First-principles data

| Compound | Symmetry | Case | Theory | Filled surface states above valence top [eV] | Tensile surface stress averaged over directions [N/m] |
|---|---|---|---|---|---|
| BaCuScS3 | Cmcm | (011) surface, ending in Cu over 2 S | r²SCAN | 0.46 | 0.9 |